Calculated properties

Q: What does GGA-PBEsol give for Sc6IrRuPt4 (space group No. 12)?
A: The heat of formation is -1.07 eV/atom.